Calculated properties

| formula | case | theory | remark | result |
|---|---|---|---|---|
| vacuum-separated HfO<sub>2</sub> (-111) slab containing 6 cation layers and constructed from the monoclinic structure (space group P21/c) | bare, doped with 2 Al for Hf and 1 O vacancy per 44 Å² cell, dopants in the middle layers | LDA on r2SCAN+rVV10 geometries | not checked against measurements | reaction energy for Al doping from corundum with monoclinic HfO<sub>2</sub> as the by-product 1.601 eV per Al; absolute change in vacuum-level offset upon doping 0.06 eV |
| freestanding (101)-oriented tetragonal ZrO<sub>2</sub> (P42/nmc) thin film with a thickness of 6 cation layers | indexed on a 3.6 × 3.6 × 5.2 Å cell, bare, doped with 1 Al for Zr and 1 interstitial H per 45 Å² cell, dopants in the outermost cation layer | r2SCAN+rVV10 | not checked against measurements | E<sub>sol</sub> (from α-Al2O3 and H<sub>2</sub>O, releasing m-ZrO<sub>2</sub>) -0.315 eV per Al; doping-induced change in the vacuum level difference (dopant-side surface minus opposite surface) -0.45 eV |